NbW2MoSe8 (Cm), neutral Nb-on-W antisite (site 2 of 2), 24-atom cell, from the pure elements | MACE-MPA-0 (machine-learned potential) (remark: doubtful: it includes the strain energy of another functional's geometry) | formation energy E<sub>f</sub>: -0.8 eV
AlGa<sub>7</sub>N<sub>6</sub>P<sub>2</sub> (Cm), neutral nitrogen vacancy defect (site 2 of 6), 32-atom cell, μ<sub>i</sub> = μ<sub>i</sub>(pure element) | DFT (PBEsol) | formation energy E<sub>f</sub>: 3.9 eV
As<sub>2</sub>B<sub>5</sub>InN<sub>4</sub> (Cm), neutral boron vacancy defect (site 2 of 5), 36-atom cell, μ<sub>i</sub> = μ<sub>i</sub>(pure element) | SG4 (remark: doubtful: it includes the strain energy of another functional's geometry) | formation energy E<sub>f</sub>: -1.4 eV
Hf3ZrC2S2 (P3m1), neutral S-on-C antisite (next to 3 Hf and 3 Zr), 32-atom cell, from the pure elements | AM05 (remark: doubtful: it includes the strain energy of another functional's geometry) | formation energy E<sub>f</sub>: 0.3 eV
Al<sub>3</sub>As<sub>5</sub>Ga<sub>4</sub>P<sub>2</sub> (Cm), neutral antisite arsenic on the gallium sublattice (site 4 of 4), 42-atom cell, μ<sub>i</sub> = μ<sub>i</sub>(pure element) | MACE-MPA-0 (machine-learned potential) | formation energy E<sub>f</sub>: 1.7 eV
Cl<sub>6</sub>Fr<sub>2</sub>Ni (Fm-3m), neutral antisite chlorine on the nickel sublattice, 36-atom cell, μ<sub>i</sub> = μ<sub>i</sub>(pure element) | hybrid DFT (HSE06) (remark: doubtful: it includes the strain energy of another functional's geometry) | formation energy E<sub>f</sub>: 7.0 eV
Al<sub>3</sub>Co<sub>2</sub>PdZr<sub>3</sub> (P31m), neutral zirconium vacancy defect, 27-atom cell, μ<sub>i</sub> = μ<sub>i</sub>(pure element) | DFT (PBEsol) | formation energy E<sub>f</sub>: 3.8 eV
Ir<sub>3</sub>Y<sub>2</sub>Zn (R-3m), neutral iridium vacancy defect, 24-atom cell, μ<sub>i</sub> = μ<sub>i</sub>(pure element) | r2SCAN-L (remark: doubtful: it includes the strain energy of another functional's geometry) | formation energy E<sub>f</sub>: 2.1 eV